First-principles data

α-V₂O₅, (0 1 0) facet, film 11.6 angstroms in thickness by PW91 -> E_vac − E_CBM 5.21 eV; vs experiment: V2O5 (Pmmn): electron affinity = 6.46 eV
monoclinic InGaAl₂P₄ (Cm), (0 1 0) facet, film 9.8 angstroms in thickness by r2SCAN meta-GGA -> E_vac − E_CBM 4.43 eV
trigonal CdPbSeTe (P3m1), (11-20) facet, film 4.6 angstroms in thickness by LAK -> E_vac − E_CBM 3.06 eV
rhombohedral Sb₂SeTe₂ (R3m), sheet, 3 layers thick by PBE+D3(BJ) (remark: doubtful) -> E_vac − E_CBM 4.07 eV
monoclinic ordered Ga₀.₅Al₁.₅S₃ (Cm), (0 1 0) facet, film 5.4 angstroms in thickness by DFT (PBEsol) -> E_vac − E_CBM 4.18 eV
LiBr, (001) film, approximately 14 Å thick by PBE+D3(BJ) -> E_vac − E_CBM 1.58 eV
monoclinic MgSiO₃ (C2/m), (1 0 0) facet, film 10.3 angstroms in thickness by DFT (PBEsol) -> E_vac − E_CBM 3.34 eV
PbSbS2Br (C2/m), (100) surface, 6.8 Å film by DFT (PBEsol) -> E_vac − E_CBM 4.76 eV